Formula; Symmetry; Case; Functional; Remark; Result
CuAl2; I4/mcm; free-standing 1.48 nm diameter [110] nanowire, 102 atoms per repeat, as Al68Cu34, 300 K, current along the wire; PBEsol on rescaled r²SCAN geometries; "not checked against measurements; the k-mesh may miscount a channel"; "ballistic Landauer conductance 11.2 G₀; area-specific ballistic conductance G_bal/A 0.500 ×10¹⁵ S/m²; per-area ballistic conductance ratio (G/A)/(G/A)_bulk 0.557; bulk-normalized conductivity (CRTA, same τ as bulk) 0.210"
Au; #225; suspended 1.47 nm diameter [111]-oriented nanowire, 69 atoms per repeat, 300 K, current along the wire; PBEsol on rescaled r²SCAN geometries; "not checked against measurements; the k-mesh may miscount a channel"; "G_ball (ΔE_F = -0.2 eV) 13.6 G₀; G_ball (ΔE_F = -0.1 eV) 13.7 G₀; G_ball (ΔE_F = +0.1 eV) 10.5 G₀; G_ball (ΔE_F = +0.2 eV) 12.8 G₀"
RuSi; Pm-3m; free-standing 0.81 nm diameter [100] nanowire, 12 atoms per repeat, as Ru6Si6, 300 K, current along the wire; RPBE on rescaled r²SCAN geometries; "not checked against measurements; functionals differ widely on its moments; its moments gain little, and may vanish with more k-points"; "G_ball (ΔE_F = -0.2 eV) 4.97 G₀; G_ball (ΔE_F = -0.1 eV) 6.75 G₀; G_ball (ΔE_F = +0.1 eV) 5.22 G₀; G_ball (ΔE_F = +0.2 eV) 5.11 G₀"
Ni2Si; #62; suspended 0.57 nm diameter [010]-oriented nanowire, 9 atoms per repeat, as Ni6Si3, 300 K, current along the wire; RPBE on rescaled r²SCAN geometries; not checked against measurements; "ballistic Landauer conductance 2.29 G₀; area-specific ballistic conductance G_bal/A 0.658 ×10¹⁵ S/m²; per-area ballistic conductance ratio (G/A)/(G/A)_bulk 1.02; bulk-normalized conductivity (CRTA, same τ as bulk) 0.585"
W; #229; suspended 0.47 nm diameter [111]-oriented nanowire, 3 atoms per repeat, 300 K, current along the wire; RPBE on rescaled r²SCAN geometries; "not checked against measurements; functionals differ widely on its moments; a lower magnetic state may have been missed"; "G_ball (ΔE_F = -0.2 eV) 4.16 G₀; G_ball (ΔE_F = -0.1 eV) 6.06 G₀; G_ball (ΔE_F = +0.1 eV) 6.99 G₀; G_ball (ΔE_F = +0.2 eV) 6.86 G₀"
Si2W; #139; suspended 0.95 nm diameter [110]-oriented nanowire, 24 atoms per repeat, as W8Si16, 300 K, current along the wire; PBEsol + non-self-consistent spin-orbit coupling on rescaled r²SCAN geometries; "not checked against measurements; partly reconstructed from the ideal cut"; "G_ball (ΔE_F = -0.2 eV) 2.38 G₀; G_ball (ΔE_F = -0.1 eV) 2.42 G₀; G_ball (ΔE_F = +0.1 eV) 3.14 G₀; G_ball (ΔE_F = +0.2 eV) 2.37 G₀"
Mo3Al; Pm-3n; free-standing 0.79 nm diameter [100] nanowire, 16 atoms per repeat, as Al4Mo12, 300 K, current along the wire; RPBE on rescaled r²SCAN geometries; not checked against measurements; "ballistic Landauer conductance 6.39 G₀; area-specific ballistic conductance G_bal/A 0.994 ×10¹⁵ S/m²; per-area ballistic conductance ratio (G/A)/(G/A)_bulk 1.76; bulk-normalized conductivity (CRTA, same τ as bulk) 1.39; G↑/(G↑ + G↓) in the ballistic limit (↑ = majority spin) 58 %"
Ru; #194; suspended 1.21 nm diameter [2-1-10]-oriented nanowire, 23 atoms per repeat, 300 K, current along the wire; RPBE on rescaled r²SCAN geometries; "not checked against measurements; functionals differ widely on its moments; its moments gain little, and may vanish with more k-points"; "ballistic Landauer conductance 21.0 G₀; area-specific ballistic conductance G_bal/A 1.39 ×10¹⁵ S/m²; per-area ballistic conductance ratio (G/A)/(G/A)_bulk 0.966; bulk-normalized conductivity (CRTA, same τ as bulk) 0.584"
Mo2N; #141; suspended 0.59 nm diameter [001]-oriented nanowire, 18 atoms per repeat, as Mo12N6, 300 K, current along the wire; PBEsol + non-self-consistent spin-orbit coupling on rescaled r²SCAN geometries; "not checked against measurements; gapped, so only thermal carriers conduct and the value is very unsure"; "ballistic Landauer conductance 0.196 G₀; area-specific ballistic conductance G_bal/A 0.0565 ×10¹⁵ S/m²; per-area ballistic conductance ratio (G/A)/(G/A)_bulk 0.0644; bulk-normalized conductivity (CRTA, same τ as bulk) 0.0302"
TiSi; Pnma; free-standing 0.45 nm diameter [010] nanowire, 4 atoms per repeat, as Ti2Si2, 300 K, current along the wire; r2SCAN; "not checked against measurements; a lower magnetic state may have been missed; magnetic here, unlike the bulk, perhaps spuriously"; "G_ball (ΔE_F = -0.2 eV) 1.14 G₀; G_ball (ΔE_F = -0.1 eV) 1.59 G₀; G_ball (ΔE_F = +0.1 eV) 1.99 G₀; G_ball (ΔE_F = +0.2 eV) 1.88 G₀"
Al3Ti; I4/mmm; free-standing 0.65 nm diameter [100] nanowire, D022 structure, 8 atoms per repeat, as Al6Ti2, 300 K, current along the wire; r2SCAN; "not checked against measurements; magnetic here, unlike the bulk, perhaps spuriously; very sensitive to the Fermi level"; "ballistic Landauer conductance 1.26 G₀; area-specific ballistic conductance G_bal/A 0.299 ×10¹⁵ S/m²; per-area ballistic conductance ratio (G/A)/(G/A)_bulk 0.542; bulk-normalized conductivity (CRTA, same τ as bulk) 0.494; G↑/(G↑ + G↓) in the ballistic limit (↑ = majority spin) 44 %"
CoSi2; #225; suspended 1.01 nm diameter [110]-oriented nanowire, 24 atoms per repeat, as Co8Si16, 300 K, current along the wire; RPBE on rescaled r²SCAN geometries; "not checked against measurements; the k-mesh may miscount a channel; run without spin, though it may be magnetic"; "G_ball (ΔE_F = -0.2 eV) 6.89 G₀; G_ball (ΔE_F = -0.1 eV) 5.74 G₀; G_ball (ΔE_F = +0.1 eV) 5.58 G₀; G_ball (ΔE_F = +0.2 eV) 5.26 G₀"
PtSi; #62; suspended 0.45 nm diameter [100]-oriented nanowire, 6 atoms per repeat, as Pt3Si3, 300 K, current along the wire; PBEsol on rescaled r²SCAN geometries; "not checked against measurements; partly reconstructed from the ideal cut"; "G_ball (ΔE_F = -0.2 eV) 0.545 G₀; G_ball (ΔE_F = -0.1 eV) 0.0244 G₀; G_ball (ΔE_F = +0.1 eV) 0.0225 G₀; G_ball (ΔE_F = +0.2 eV) 0.526 G₀"
Ru2Si; Pnma; free-standing 0.43 nm diameter [100] nanowire, 6 atoms per repeat, as Ru4Si2, 300 K, current along the wire; r2SCAN; "not checked against measurements; magnetic here, unlike the bulk, perhaps spuriously"; "ballistic Landauer conductance 1.46 G₀; area-specific ballistic conductance G_bal/A 0.764 ×10¹⁵ S/m²; per-area ballistic conductance ratio (G/A)/(G/A)_bulk 1.52; bulk-normalized conductivity (CRTA, same τ as bulk) 3.28; G↑/(G↑ + G↓) in the ballistic limit (↑ = majority spin) 66 %"
CW; #187; suspended 0.6 nm diameter [2-1-10]-oriented nanowire, 8 atoms per repeat, as W4C4, 300 K, current along the wire; RPBE on rescaled r²SCAN geometries; not checked against measurements; "ballistic Landauer conductance 4.22 G₀; area-specific ballistic conductance G_bal/A 1.12 ×10¹⁵ S/m²; per-area ballistic conductance ratio (G/A)/(G/A)_bulk 4.09; bulk-normalized conductivity (CRTA, same τ as bulk) 4.55"
Al; Fm-3m; free-standing 0.76 nm diameter [110] nanowire, 8 atoms per repeat, 300 K, current along the wire; PBEsol on rescaled r²SCAN geometries; not checked against measurements; "G_ball (ΔE_F = -0.2 eV) 10.4 G₀; G_ball (ΔE_F = -0.1 eV) 10.3 G₀; G_ball (ΔE_F = +0.1 eV) 11.6 G₀; G_ball (ΔE_F = +0.2 eV) 10.8 G₀"
Mo; #229; suspended 1.26 nm diameter [100]-oriented nanowire, 25 atoms per repeat, 300 K, current along the wire; PBEsol + non-self-consistent spin-orbit coupling on rescaled r²SCAN geometries; not checked against measurements; "G_ball (ΔE_F = -0.2 eV) 20.8 G₀; G_ball (ΔE_F = -0.1 eV) 21.5 G₀; G_ball (ΔE_F = +0.1 eV) 18.6 G₀; G_ball (ΔE_F = +0.2 eV) 17.4 G₀"
RhAl; Pm-3m; free-standing 0.96 nm diameter [111] nanowire, 28 atoms per repeat, as Al14Rh14, 300 K, current along the wire; r2SCAN; not checked against measurements; "ballistic Landauer conductance 5.05 G₀; area-specific ballistic conductance G_bal/A 0.546 ×10¹⁵ S/m²; per-area ballistic conductance ratio (G/A)/(G/A)_bulk 1.30; bulk-normalized conductivity (CRTA, same τ as bulk) 0.400"
NiSi2; #225; suspended 1.34 nm diameter [110]-oriented nanowire, 41 atoms per repeat, as Ni14Si27, 300 K, current along the wire; RPBE on rescaled r²SCAN geometries; not checked against measurements; "ballistic Landauer conductance 7.60 G₀; area-specific ballistic conductance G_bal/A 0.406 ×10¹⁵ S/m²; per-area ballistic conductance ratio (G/A)/(G/A)_bulk 0.683; bulk-normalized conductivity (CRTA, same τ as bulk) 0.700"
RhSi; #198; suspended 1.15 nm diameter [100]-oriented nanowire, 38 atoms per repeat, as Rh19Si19, 300 K, current along the wire; PBEsol on rescaled r²SCAN geometries; not checked against measurements; "ballistic Landauer conductance 3.73 G₀; area-specific ballistic conductance G_bal/A 0.278 ×10¹⁵ S/m²; per-area ballistic conductance ratio (G/A)/(G/A)_bulk 2.83; bulk-normalized conductivity (CRTA, same τ as bulk) 1.74"
Ta; #229; suspended 1.52 nm diameter [100]-oriented nanowire, 33 atoms per repeat, 300 K, current along the wire; r2SCAN; "not checked against measurements; a slightly lower magnetic state may exist"; "ballistic Landauer conductance 27.5 G₀; area-specific ballistic conductance G_bal/A 1.18 ×10¹⁵ S/m²; per-area ballistic conductance ratio (G/A)/(G/A)_bulk 0.669; bulk-normalized conductivity (CRTA, same τ as bulk) 0.446"
Cu; #225; suspended 0.75 nm diameter [100]-oriented nanowire, 14 atoms per repeat, 300 K, current along the wire; r2SCAN; not checked against measurements; "ballistic Landauer conductance 6.84 G₀; area-specific ballistic conductance G_bal/A 1.18 ×10¹⁵ S/m²; per-area ballistic conductance ratio (G/A)/(G/A)_bulk 1.07; bulk-normalized conductivity (CRTA, same τ as bulk) 0.876"
Os; #194; suspended 0.64 nm diameter [0001]-oriented nanowire, 10 atoms per repeat, 300 K, current along the wire; RPBE on rescaled r²SCAN geometries; "not checked against measurements; functionals differ widely on its moments"; "ballistic Landauer conductance 5.69 G₀; area-specific ballistic conductance G_bal/A 1.33 ×10¹⁵ S/m²; per-area ballistic conductance ratio (G/A)/(G/A)_bulk 0.942; bulk-normalized conductivity (CRTA, same τ as bulk) 0.520; proportion of the ballistic conductance G_bal in the spin channel with the higher transmission 50 %"
NiSi; #62; suspended 1.07 nm diameter [001]-oriented nanowire, 42 atoms per repeat, as Ni21Si21, 300 K, current along the wire; PBEsol on rescaled r²SCAN geometries; "not checked against measurements; partly reconstructed from the ideal cut"; "ballistic Landauer conductance 3.96 G₀; area-specific ballistic conductance G_bal/A 0.344 ×10¹⁵ S/m²; per-area ballistic conductance ratio (G/A)/(G/A)_bulk 0.672; bulk-normalized conductivity (CRTA, same τ as bulk) 0.211"
NZr; #225; suspended 0.78 nm diameter [100]-oriented nanowire, 18 atoms per repeat, as Zr9N9, 300 K, current along the wire; r2SCAN; not checked against measurements; "G_ball (ΔE_F = -0.2 eV) 4.95 G₀; G_ball (ΔE_F = -0.1 eV) 6.17 G₀; G_ball (ΔE_F = +0.1 eV) 5.97 G₀; G_ball (ΔE_F = +0.2 eV) 7.99 G₀"
AlRu; #221; suspended 0.98 nm diameter [110]-oriented nanowire, 24 atoms per repeat, as Al12Ru12, 300 K, current along the wire; r2SCAN; "not checked against measurements; magnetic here, unlike the bulk, perhaps spuriously"; "G_ball (ΔE_F = -0.2 eV) 4.95 G₀; G_ball (ΔE_F = -0.1 eV) 6.57 G₀; G_ball (ΔE_F = +0.1 eV) 7.09 G₀; G_ball (ΔE_F = +0.2 eV) 8.13 G₀"
Ir; Fm-3m; free-standing 0.82 nm diameter [110] nanowire, 10 atoms per repeat, 300 K, current along the wire; r2SCAN; "not checked against measurements; magnetic here, unlike the bulk, perhaps spuriously; functionals differ widely on its moments"; "ballistic Landauer conductance 11.0 G₀; area-specific ballistic conductance G_bal/A 1.62 ×10¹⁵ S/m²; per-area ballistic conductance ratio (G/A)/(G/A)_bulk 0.807; bulk-normalized conductivity (CRTA, same τ as bulk) 0.474; G↑/(G↑ + G↓) in the ballistic limit (↑ = majority spin) 48 %"
Al3Sc; #221; suspended 1.68 nm diameter [111]-oriented nanowire, 92 atoms per repeat, as Al69Sc23, 300 K, current along the wire; PBEsol on rescaled r²SCAN geometries; "not checked against measurements; the k-mesh may miscount a channel"; "G_ball (ΔE_F = -0.2 eV) 6.50 G₀; G_ball (ΔE_F = -0.1 eV) 5.88 G₀; G_ball (ΔE_F = +0.1 eV) 5.26 G₀; G_ball (ΔE_F = +0.2 eV) 5.62 G₀"
MoSi2; I4/mmm; free-standing 0.46 nm diameter [100] nanowire, 4 atoms per repeat, as Mo2Si2, 300 K, current along the wire; r2SCAN; "not checked against measurements; magnetic here, unlike the bulk, perhaps spuriously; functionals differ widely on its moments; another spin state competes"; "ballistic Landauer conductance 1.78 G₀; area-specific ballistic conductance G_bal/A 0.825 ×10¹⁵ S/m²; per-area ballistic conductance ratio (G/A)/(G/A)_bulk 7.62; bulk-normalized conductivity (CRTA, same τ as bulk) 12.7; G↑/(G↑ + G↓) in the ballistic limit (↑ = majority spin) 28 %"
AlPt; #198; suspended 0.8 nm diameter [110]-oriented nanowire, 24 atoms per repeat, as Al12Pt12, 300 K, current along the wire; RPBE on rescaled r²SCAN geometries; not checked against measurements; "ballistic Landauer conductance 2.67 G₀; area-specific ballistic conductance G_bal/A 0.400 ×10¹⁵ S/m²; per-area ballistic conductance ratio (G/A)/(G/A)_bulk 1.77; bulk-normalized conductivity (CRTA, same τ as bulk) 0.889"
TiN; Fm-3m; free-standing 0.94 nm diameter [111] nanowire, 54 atoms per repeat, as Ti27N27, 300 K, current along the wire; RPBE on rescaled r²SCAN geometries; "not checked against measurements; functionals differ widely on its moments; the k-mesh may miscount a channel"; "ballistic Landauer conductance 2.58 G₀; area-specific ballistic conductance G_bal/A 0.280 ×10¹⁵ S/m²; per-area ballistic conductance ratio (G/A)/(G/A)_bulk 0.217; bulk-normalized conductivity (CRTA, same τ as bulk) 0.0512; G↑/(G↑ + G↓) in the ballistic limit (↑ = majority spin) 45 %"
MoP; P-6m2; free-standing 1.58 nm diameter [2-1-10] nanowire, 44 atoms per repeat, as Mo22P22, 300 K, current along the wire; PBEsol + non-self-consistent spin-orbit coupling on rescaled r²SCAN geometries; "not checked against measurements; functionals differ widely on its moments; the k-mesh may miscount a channel"; "ballistic Landauer conductance 10.5 G₀; area-specific ballistic conductance G_bal/A 0.420 ×10¹⁵ S/m²; per-area ballistic conductance ratio (G/A)/(G/A)_bulk 0.669; bulk-normalized conductivity (CRTA, same τ as bulk) 0.304"